Computed values

| Compound | Symmetry | Case | Theory | Remark | Calculated VBM–CBM gap [eV] |
|---|---|---|---|---|---|
| MoSi3C4 | Amm2, No. 38 | at 6 GPa | DFT (PBEsol) | - | 0.00 |
| Cd2TeSO8 | P-4m2 | at 0.5 GPa | DD-PBE0 | doubtful: the cell may not be fully relaxed | 6.72 |
| Bi2Si2O7 | C2/m, No. 12 | +0.5% biaxial strain in the (001) plane | GW (G0W0@HSE06) | - | 4.13 |
| C2H12Ga2N2 | P2_1/c, No. 14 | - | DD-r2SCANH | - | 7.84 |
| Ag4TeSe2 | P1 | -1% uniaxial strain along [100] | DFT (PBEsol) | - | 0.00 |
| Mg3Cd2HgTe6 | Cm, No. 8 | -1.5% uniaxial strain along [100] | r2SCAN meta-GGA | - | 1.41 |
| In2PAs | P-3m1, No. 164 | P-3m1 order with 12% unlike pairs | HSE06 hybrid DFT | - | 0.00 |
| Hg2Cd2S2TeSe | Cm, No. 8 | Cm order | DFT (PBEsol) | - | 0.00 |